DFT results

crystal  space group  method  result
tetragonal MgHf6In  P4/mmm, no. 123  r2SCAN meta-GGA  electronic DOS at the Fermi energy 0.89 per eV per atom
orthorhombic CuMgPt2O6  Cmmm, no. 65  r2SCAN meta-GGA  hole effective mass along the b axis 1.6 m_0; mh* along a 3.2 m_0; c-axis hole effective mass 3.9 m_0
trigonal SrNbAsO6  P312, no. 149  r2SCAN meta-GGA  energy above the convex hull 71 meV per atom; cohesion energy 5.59 eV per atom; density 4.79 g/cm³
orthorhombic Li2SrNb2O7  Cmcm, no. 63  r2SCAN meta-GGA  energy spacing of the two uppermost valence bands 0.00 eV
monoclinic K2Sc2TiS6  C2/m, no. 12  r2SCAN meta-GGA  electron DOS mass mde 3.6 m_0; effective density of states in the conduction band at 300 K 1.7e+20 cm^-3; energy of the next conduction band above the lowest one 0.07 eV; effective mass (holes) 0.63 m_0; m*_DOS,h 1.5 m_0; effective valence band density of states (300 K) 4.7e+19 cm^-3
Pt6GaAl  P4/mmm  r2SCAN meta-GGA  D(EF) with spin-orbit interaction 0.66 per eV per atom
tetragonal Sr3CdF8  I4/mmm, no. 139  r2SCAN+SOC  spin-splitting energy ΔE (VB) 0.00 meV; α (VB spin splitting) 0.00 eV Å; SOC-induced conduction-band spin splitting 0.00 meV; k-linear conduction-band spin-splitting coefficient 0.00 eV Å
tetragonal CaLa2Mg5  I4/mmm, no. 139  r2SCAN meta-GGA  G 13.9 GPa; Young's modulus 36.4 GPa; Poisson's ratio (μ) 0.31; density 3.16 g/cm³; incompressibility K 31.9 GPa; elastic anisotropy index Aᵁ 6.8